Simulation summary

## As2 Ga5 Sb3 (space group No. 160)
MACE-MPA-0 (machine-learned potential) results
V/N: 27.4 A^3/atom

## Mg1 N2 Si1 (space group No. 156)
WC results
V/N: 11.0 A^3/atom